When LiSnGaF6 [#149] is calculated with r²SCAN, the lowest optical phonon at the zone centre (negative if imaginary) is 85.85 cm⁻¹, the mean electronic relative permittivity is 2.666, the long-wavelength refractive index (mean over directions) is 1.633 and the birefringence (extraordinary less ordinary index) is 0.027. We ran PET-MAD-S 1.6 (machine-learned potential) on SrGa2Bi [P4/mmm] and found that its lowest optical phonon at the zone centre (negative if imaginary) is -57.26 cm⁻¹. When In6As5Sb [#156] is calculated with PET-MAD-S 1.6 (machine-learned potential), the lowest optical phonon at the zone centre (negative if imaginary) is 26.59 cm⁻¹, the mean lattice thermal conductivity at 300 K is 11.88 W/(m K), the lattice thermal conductivity across the c axis at 300 K is 12.85 W/(m K), the lattice thermal conductivity along the c axis at 300 K is 9.929 W/(m K) and the mean lattice thermal conductivity at 300 K with a single isotope of each element is 11.90 W/(m K). We ran HSE06 on BaNiSn3 [#107] (ε_biax = -2% in the (001) plane) and found that its lowest optical phonon at the zone centre (negative if imaginary) is 75.40 cm⁻¹. When CsKWO2F4 [#8] is calculated with PBEsol, the lowest optical phonon at the zone centre (negative if imaginary) is 38.50 cm⁻¹, the mean electronic relative permittivity is 2.552 and the long-wavelength refractive index (mean over directions) is 1.597. We ran PET-MAD-S 1.6 (machine-learned potential) on InGa2AlAs4 [#160] and found that its lowest optical phonon at the zone centre (negative if imaginary) is 44.15 cm⁻¹. When Fe4Pt5 [#139] is calculated with PBEsol, the lowest optical phonon at the zone centre (negative if imaginary) is 73.83 cm⁻¹. When Ta3W4Mo [Pmm2] is calculated with PBEsol, the lowest optical phonon at the zone centre (negative if imaginary) is 97.47 cm⁻¹, the electron-phonon coupling constant λ is 0.572 and the electrons' mean free path at 300 K is 3.475 nm. We ran HSE06 on delta′-NbN [P63/mmc] (+0.8% uniaxial strain along [0001]) and found that its lowest optical phonon at the zone centre (negative if imaginary) is 182.2 cm⁻¹. When NbPt [Pmma] (+0.8% uniaxial strain along [001]) is calculated with SevenNet-0 (machine-learned potential), the lowest optical phonon at the zone centre (negative if imaginary) is 61.90 cm⁻¹. When MnCo2Al3 [#123] is calculated with PET-OMat-S (machine-learned potential), the lowest optical phonon at the zone centre (negative if imaginary) is 158.6 cm⁻¹. When Al4Sb3As [#166] is calculated with LDA, the lowest optical phonon at the zone centre (negative if imaginary) is 59.40 cm⁻¹. When Ta4Nb3 [#191] (-3.6% biaxial strain parallel to (0001), zero out-of-plane strain) is calculated with HSE06, the lowest optical phonon at the zone centre (negative if imaginary) is 98.12 cm⁻¹. We ran r²SCAN on α-PbO2-type SnO2 [Pbcn] (+1.6% biaxial strain in the (001) plane) and found that its lowest optical phonon at the zone centre (negative if imaginary) is 143.8 cm⁻¹, its mean electronic relative permittivity is 4.282 and its long-wavelength refractive index (mean over directions) is 2.069. Measurements on unstrained SnO2 (P42/mnm) find a refractive index of 2 (mean index). Measurements on unstrained SnO2 (rutile, P42/mnm) find an electronic permittivity of 3.9. When HfPb2GeO8 [#47] is calculated with r²SCAN, the lowest optical phonon at the zone centre (negative if imaginary) is 53.05 cm⁻¹, the mean lattice thermal conductivity at 300 K is 8.246 W/(m K) and the mean lattice thermal conductivity at 300 K with a single isotope of each element is 8.271 W/(m K). When YAg2Zn2 [#139] (ε_biax = -1.2% in the (110) plane) is calculated with r²SCAN, the lowest optical phonon at the zone centre (negative if imaginary) is 97.86 cm⁻¹.